InₓGa₁₋ₓSb (x = 0.4375)–In₀.₁₂₅Al₀.₇₅Ga₀.₁₂₅Sb heterointerface, pseudomorphic on GaSb(001); HSE06 with spin–orbit coupling; electron barrier from the first layer into the second: 0.552 eV; hole barrier from the first layer into the second: 0.410 eV; calculated first layer's gap: 0.326 eV; calculated second layer's gap: 1.29 eV